Calculations on K2Sr3Br8 (C2/m) with r²SCAN+rVV10 yield a second-order elastic constant C11 of 21.8 GPa, a second-order elastic constant C12 of 9.5 GPa, a second-order elastic constant C13 of 10.6 GPa, a second-order elastic constant C22 of 22.0 GPa, a second-order elastic constant C23 of 12.5 GPa and a second-order elastic constant C33 of 22.8 GPa.

Calculations on BaLaPd4Sn2 (P-6m2) with DFT (r2SCAN) yield an abs. cross section per particle volume (small sphere in water, 400–700 nm) of 26 μm²/μm³ and an abs. cross section per particle volume (small sphere in water, 700–1350 nm) of 8.8 μm²/μm³.

With r²SCAN+U, we obtain for LiVO(CO3) (P21/c) a fully spin-polarised energy range at the top of the valence band of 1.60 eV and an energy separation between the spin-up and spin-down conduction band minima of 1.17 eV.

With r²SCAN+rVV10, we obtain for Ni2RhTe6 (P-31m) a maximum ρλ over the transport axes of 26.1 ×10⁻¹⁶ Ω m².

Calculations on C9H11NO3S (P21/m) with r²SCAN+rVV10 yield a closest H–N contact distance of 1.01 Å, a closest C–H contact distance of 1.08 Å, a closest C–O contact distance of 1.22 Å, a minimum C–C interatomic distance of 1.36 Å and a closest C–S contact distance of 1.66 Å.

With r²SCAN+U, we obtain for TaV2MoO6 (R3) an E_above_hull of 69 meV per atom, a crystal density of 6.98 g/cm³ and a ΔE_f with SOC of -2.497 eV/atom.

With DFT (r2SCAN), we obtain for Pb2TeO6 (P-31c) an electron DOS effective mass of 0.44 m_e, an electron effective density of states (Nc) at 300 K of 7.3e+18 per cm³, an energy separation to the next conduction band of 0.72 eV, a hole effective mass of 0.75 m_e, a valence-band density-of-states effective mass of 1.2 m_e and a valence band effective density of states N_v at 300 K of 3.1e+19 per cm³.

With r²SCAN+rVV10, we obtain for ZnIn2TeSe3 (P1) an electron effective mass at 7° from [11−1] of 0.13 m_e, an electron effective mass at 6° from [1−10] of 0.15 m_e and an electron effective mass at 13° from [111] of 0.18 m_e.

Calculations on Ca(HF)(AsF6)2 (P2_1/c) with DFT (r2SCAN) yield an E_above_hull of 1 meV per atom, a cohesive energy per atom of 3.86 eV/atom and a crystal density of 3.15 g/cm³.

With DFT (r2SCAN), we obtain for La2RuZn16 (R3m) a perceptual lightness L* of 84, a color coordinate a* of -1, a CIELAB b* (+ yellow, − blue) of 4 and a C* of 4.

With DFT (r2SCAN), we obtain for RbAg(NO3)2 (P2_1/c) an E_above_hull of 0.0 meV per atom, a cohesive energy per atom of 3.71 eV/atom and a crystal density of 3.62 g/cm³.

Calculations on BiCdI (P2_1/m) with r²SCAN+rVV10 yield an EFG V_zz (I) of -4.52 ×10²¹ V/m², a η of the EFG at I of 0.83, an I NQCC (absolute value) of 75.2 MHz and a max. NQR freq. (I) of 20.5 MHz.